B1 N1, lattice N atom given an initial recoil energy, hexagonal BN structure, bonded to 3 B, 192-atom cell at 0 K, at r2SCAN+rVV10's lattice, kicked about 3° off [-1010], 3° from pointing at a bonded neighbour, on a line that passes 0.1 Å from the B atom 1.4 Å ahead, one trajectory after a recoil of 88.7 eV | r²SCAN molecular dynamics | recoil atom displacement after 2.27 fs 0.73 Å | recoil atom displacement after 3.75 fs 0.94 Å | recoil atom displacement after 5.07 fs 0.98 Å | recoil atom displacement after 7.7 fs 0.98 Å | recoil atom displacement after 11.78 fs 0.89 Å | recoil atom displacement after 17.43 fs 0.71 Å
Sb2 Te3, lattice Te atom given an initial recoil energy, tetradymite structure, bonded to 3 Sb, 140-atom cell at 0 K, at r2SCAN+rVV10's lattice, kicked along [-0.48 1 -0.52 -0.01], 46° from pointing at a bonded neighbour, on a line that passes 0.2 Å from the Te atom 4.3 Å ahead, one trajectory after a recoil of 14.3 eV | r²SCAN molecular dynamics | recoil atom displacement after 80.54 fs 2.67 Å | recoil atom displacement after 119.08 fs 3.01 Å | recoil atom displacement after 179.17 fs 3.45 Å | recoil atom displacement after 261.67 fs 4.07 Å | recoil atom displacement after 396.67 fs 4.31 Å | recoil atom displacement after 591.67 fs 3.77 Å
N2 O1 Si2, lattice O atom given an initial recoil energy, sinoite structure, axes c < b < a, bonded to 2 Si, 200-atom cell at 0 K, kicked about 3° off [100], 18° from pointing at a bonded neighbour, on a line that passes 0.5 Å from the Si atom 1.6 Å ahead, one trajectory after a recoil of 35.7 eV | r²SCAN molecular dynamics | recoil atom displacement after 312.06 fs 2.73 Å | recoil atom displacement after 469.38 fs 2.89 Å